Computed values

crystal; system; functional; remark; ALD window start temperature (temperature scan 50 to 400 °C) [°C]
thermal ALD of Rh on Rh(111) from Rh(EtCp)(CO)2, then O2, then NH3; doses: 10 Pa for 2 s then 100 Pa for 10 s then 100 Pa for 10 s, with 5 s purges; a mean-field microkinetic model on r²SCAN+rVV10//rev-vdW-DF2 (worse than guessing on published processes); "this model missed its lab check; the model has no sink for the precursor's carbon, so any that stays limits growth; the slab's lower magnetic state isn't used"; 225
Ru(acac)2(CO)₂/purge/HCOOH/purge cycle for thermal ALD of Ru on Ru(0001); doses: 10 Pa for 2 s then 100 Pa for 10 s, with 5 s purges, acac: acetylacetonate; a mean-field microkinetic model on optB88-vdW//rev-vdW-DF2 (worse than guessing on published processes); "this model missed its lab check; the model has no sink for the precursor's carbon, so any that stays limits growth"; 375